PBEsol predicts that the Ni(111) surface (Fm3̄m) (film thickness 12.0 Å) has a surface formation energy of 2.31 J/m². Experimentally, Ni (Fm-3m) has a mean surface energy of 1.73 J/m². PET-OMat-S (machine-learned potential) gives the Ga₂AuBi₃(112̄0) surface (P6/mmm) (film thickness 8.2 Å) a surface formation energy of 0.22 J/m². LDA predicts that the Ti₂MoSi₆(001) surface (C222) (film thickness 6.5 Å) (remark: doubtful: it includes the strain energy of another functional's geometry) has a surface formation energy of 2.35 J/m². PBEsol predicts that the YTiGe(100) surface (P4/nmm) (film thickness 8.0 Å) has a surface formation energy of 1.72 J/m². PBEsol+SOC predicts that the LaPd₂Ge₂(100) surface (I4/mmm) (film thickness 4.4 Å) (remark: doubtful: it includes the strain energy of another functional's geometry) has a surface formation energy of 1.25 J/m². LDA gives the MgZnO₂(101̄0) surface (R3̄m) (film thickness 5.2 Å) (remark: doubtful: it includes the strain energy of another functional's geometry) a surface formation energy of 1.98 J/m². rev-vdW-DF2 gives the (11-20) surface of HfNbCN (R3m) (7.9 Å film) (remark: doubtful: it includes the strain energy of another functional's geometry) a surface formation energy of 3.44 J/m². CHGNet 0.3.0 (machine-learned potential) gives the Hf₂NiCu(010) surface (Amm2) (film thickness 4.8 Å) a surface formation energy of 1.45 J/m². SevenNet-l3i5+D3(BJ) (machine-learned potential) predicts that the ScInO₃(0001) surface (R3̄) (film thickness 9.7 Å) has a surface formation energy of 1.34 J/m². PBE+D3 gives the ilmenite-type ZnSnO₃(0001) surface (film thickness 4.7 Å) (remark: doubtful: it includes the strain energy of another functional's geometry) a surface formation energy of 0.96 J/m². PBEsol predicts that the (110) surface of Mn2NiAu (P4/mmm) (8.3 Å film) (remark: doubtful: it includes the strain energy of another functional's geometry) has a surface formation energy of 1.61 J/m². PBE predicts that the CuO(101) surface (P4₂/mmc) (film thickness 10.3 Å) has a surface formation energy of 0.61 J/m². SevenNet-0 (machine-learned potential) predicts that the Mo₂AsP(100) surface (Pmn2₁) (film thickness 9.8 Å) has a surface formation energy of 1.25 J/m². PET-OMat-S (machine-learned potential) gives the BeZnS₂(112̄0) surface (R3m) (film thickness 9.0 Å) a surface formation energy of 0.38 J/m². PET-OMat-S (machine-learned potential) gives the SnGeTe₂(010) surface (Cm) (film thickness 8.6 Å) a surface formation energy of 0.19 J/m². SevenNet-l3i5 (machine-learned potential) gives the KNaLi₂Te₂(110) surface (Pmma) (film thickness 7.0 Å) a surface formation energy of 0.31 J/m². PBE gives the Hg₂STe(112̄0) surface (P3m1) (film thickness 8.8 Å) (remark: doubtful: it includes the strain energy of another functional's geometry) a surface formation energy of 0.08 J/m². PBEsol predicts that the Ni₃Sn₃Bi(010) surface (Cm) (film thickness 4.1 Å) has a surface formation energy of 1.01 J/m². PBEsol gives the Sb₄Se₃Te₃(010) surface (C2/m) (film thickness 4.1 Å) a surface formation energy of 0.23 J/m². MACE-MPA-0 (machine-learned potential) gives the MnFeB₂(100) surface (Pmn2₁) (film thickness 7.4 Å) a surface formation energy of 2.79 J/m². PBE predicts that the Ti₃NbN₄(100) surface (I4/mmm) (film thickness 8.6 Å) has a surface formation energy of 1.26 J/m². PBEsol predicts that the A-La₂O₃(0001) surface (film thickness 6.0 Å) has a surface formation energy of 0.77 J/m². PET-OMAD-S (machine-learned potential) gives the (11-20) surface of InGaBi2 (P3m1) (7.0 Å film) a surface formation energy of 0.29 J/m². MACE-MPA-0 (machine-learned potential) predicts that the CoFe(001) surface (Cmme) (film thickness 7.9 Å) has a surface formation energy of 2.76 J/m².